According to r2SCAN+rVV10, hexanethiol adsorbed on SiOCH, modeled as methylated amorphous SiO2 with 2.8 Si-CH3 and 1.4 OH per nm² (1.45 nm² supercell) (remark: not checked against measurements; one patch of a glass that a learned potential made; the slab may have a lower form) has an E_ads of the molecule (negative = bound) of -0.87 eV.
At the r2SCAN+rVV10 level, RuO4 adsorbed on a full inhibitor layer of pivalic acid (bound by tBuCOOH → C5H9O2* + ½ H2; 3.8 per nm²), less one molecule per cell, on bare Ru(0001) (1.57 nm² cell) (remark: not checked against measurements; the inhibitors move aside, over an unknown barrier) shows an E_ads of the molecule (negative = bound) of -4.77 eV.
According to rev-vdW-DF2//r2SCAN+rVV10, H2O adsorbed on a full inhibitor layer of acetylacetone (enol) (bound by Hacac → C5H7O2* + ½ H2; 2.7 per nm²) on W(110) (clean surface) (1.48 nm² supercell) (remark: r2SCAN+rVV10 missed its lab check on layers' densities and losses) has an E_ads of the molecule (negative = bound) of -0.30 eV.
At the HSE06-D3(BJ)//r2SCAN+rVV10 level, MoCl5 adsorbed on a full inhibitor layer of benzotriazole (bound by benzotriazole + NH2* → C6H4N3* + NH3; 3.4 per nm²), less one molecule per cell, on NH2/NH-terminated amorphous Si3N4 (4.3 NH2/nm², 4.3 NH/nm²) (1.16 nm² supercell) (remark: not checked against measurements; one patch of a glass that a learned potential made; the slab has a lower form) shows an E_ads of the molecule (negative = bound) of -1.43 eV.
According to r2SCAN+rVV10, (cyclopentadienyl)tris(dimethylamido)hafnium adsorbed on a full inhibitor layer of butylphosphonic acid (bound by BuPO3H2 + OH* → PC4H10O3* + H2O; 3.3 per nm²), less one molecule per cell, on amorphous HfO2 with 6.7 OH/nm² (1.19 nm² supercell) (remark: not checked against measurements; one patch of a glass that a learned potential made) has an E_ads of the molecule (negative = bound) of -1.22 eV.
At the optB88-vdW//r2SCAN+rVV10 level, MoO2Cl2 adsorbed on a full inhibitor layer of hexafluoroacetylacetone (enol) (bound by Hhfac → C5HO2F6* + ½ H2; 2.8 per nm²) on clean TiN(100) (1.78 nm² supercell) (remark: not checked against measurements; its electronic state is in doubt) shows an E_ads of the molecule (negative = bound) of -0.45 eV.
At the r2SCAN+rVV10 level, HfI4 adsorbed on a full inhibitor layer of pyridine (bound by pyridine → C5H4N* + ½ H2; 4.7 per nm²) on Cu(111) (clean surface) (1.48 nm² supercell) (remark: not checked against measurements) shows an E_ads of the molecule (negative = bound) of -0.61 eV.
According to r2SCAN+rVV10, tricarbonyl(1,3-cyclohexadiene)ruthenium adsorbed on Mo(110) (clean surface) (1.12 nm² supercell) has an E_ads of the molecule (negative = bound) of -5.62 eV.